Calculated properties

Q: What does PBEsol + dilute-defect thermodynamics give for intermetallic Re2Al (space group I4/mmm, tetragonal) (Re-rich by 0.2 at.%) (remark: the same calculation in r2SCAN missed its lab check on diffusion in compounds)?
A: The E_a = E_f + E_m for diffusion along [001] mediated by Re antisite-vacancy pairs at 300 °C, effective value is 6.42 eV.